Calculated properties

We ran PBEsol on SnTe2Zn in R-3m, No. 166 (on the lattice of PbZnTe2) and found that its average DOS within approximately ±0.2 eV of the Fermi level is 0.317 states/eV per atom and its mean magnitude of the group velocity on the Fermi surface is 7.434 10⁵ m/s.

We ran r2SCAN on B2 AlRu in Pm-3m, No. 221 and found that its average DOS within approximately ±0.2 eV of the Fermi level is 0.765 states/eV per atom and its mean magnitude of the group velocity on the Fermi surface is 5.761 10⁵ m/s.

When Sb in Pm-3m, No. 221 is calculated with PBE+SOC (remark: doubtful), the average DOS within approximately ±0.2 eV of the Fermi level is 0.509 states/eV per atom.

When CaO6Ru2Zr in R32, No. 155 (at 10 GPa) is calculated with LDA, the average DOS within approximately ±0.2 eV of the Fermi level is 0.714 states/eV per atom and the maximum local spin moment is 0.000 Bohr magnetons.

We ran PBEsol on WMo in Cmme (-1.5% biaxial strain in the (001) plane) and found that its average DOS within approximately ±0.2 eV of the Fermi level is 0.543 states/eV per atom, its mean magnitude of the group velocity on the Fermi surface is 7.550 10⁵ m/s, its energy relative to the unstrained structure is 12.27 meV per atom and its mean in-plane stress σ∥ (positive = tensile) is -8.416 GPa.

We ran r2SCAN on a sheet of Ta2W2MoS10 and found that its average DOS within approximately ±0.2 eV of the Fermi level is 0.300 states/eV per atom.

When Re2SSe3 in P3m1, No. 156 is calculated with PBE+D3(BJ), the average DOS within approximately ±0.2 eV of the Fermi level is 0.718 states/eV per atom.

We ran PBEsol on CHfNZr in R3m, No. 160 and found that its average DOS within approximately ±0.2 eV of the Fermi level is 0.251 states/eV per atom.

We ran revTPSS on C3Hf4N in Pm-3m, No. 221 and found that its average DOS within approximately ±0.2 eV of the Fermi level is 0.177 states/eV per atom.

When MoRuSi in F-43m, No. 216 is calculated with PBEsol, the average DOS within approximately ±0.2 eV of the Fermi level is 0.177 states/eV per atom and the mean magnitude of the group velocity on the Fermi surface is 3.628 10⁵ m/s.

We ran LDA on Ni2RuSi6 in P-3m1, No. 164 and found that its average DOS within approximately ±0.2 eV of the Fermi level is 0.258 states/eV per atom.

When L10 FeNi in P4/mmm, No. 123 (+0.5% uniaxial strain along [100]) is calculated with PBE, the average DOS within approximately ±0.2 eV of the Fermi level is 0.637 states/eV per atom, the mean magnitude of the group velocity on the Fermi surface is 4.511 10⁵ m/s, the spin polarization around the Fermi energy is -47.79 %, the maximum local spin moment is 2.654 Bohr magnetons, the energy relative to the unstrained structure is 0.214 meV per atom and the uniaxial stress σ (positive in tension) is 1.503 GPa. When unstrained Fe0.5Ni0.5 (alloy, Fm-3m) is measured, the ordered moment is 2.54 μB (single crystal, for Fe, 300 K, disordered, neutron scattering).

We ran LDA on HfN in P6_3mc, No. 186 and found that its average DOS within approximately ±0.2 eV of the Fermi level is 0.641 states/eV per atom, its mean magnitude of the group velocity on the Fermi surface is 4.415 10⁵ m/s and its relative energy (rocksalt phase = 0) is 564.5 meV per atom.

We ran PBE on Sr2TiRuO6 in I4/m (+1% biaxial strain in the (001) plane, other dimensions held) and found that its average DOS within approximately ±0.2 eV of the Fermi level is 0.249 states/eV per atom, its spin polarization around the Fermi energy is -82.29 %, its maximum local spin moment is 1.375 Bohr magnetons, its energy relative to the unstrained structure is 2.619 meV per atom and its mean in-plane stress σ∥ (positive = tensile) is 3.704 GPa.

When WMo3N4 in P-6m2 is calculated with r2SCAN, the average DOS within approximately ±0.2 eV of the Fermi level is 0.339 states/eV per atom.

When fluorite-type NiSi2 is calculated with LDA, the average DOS within approximately ±0.2 eV of the Fermi level is 0.299 states/eV per atom and the mean magnitude of the group velocity on the Fermi surface is 6.955 10⁵ m/s.